formula; symmetry; functional; formation energy [eV per atom]
titanium iridium platinum germanide Ti8IrPt7Ge8; Pm, No. 6; DFT-r2SCAN; -0.83
Ca23HgSb8(BO3)8; P1, No. 1; r²SCANh; -2.53
Ir2W3O12; Cmm2; DFT-r2SCAN; -1.72
Rb3TlCu2Nb2O2Te6; P21, No. 4; DFT-r2SCAN; -1.06